Simulation summary

| Compound | Symmetry | Method | ρ(300 K) [μΩ-cm] |
|---|---|---|---|
| IrRu5 | P-62m | DFT (PBEsol) | 7.8 |